DFT results

Cl5KSn2 (space group I4/mcm); r2SCAN+rVV10; cell volume per atom 27 Å³ per atom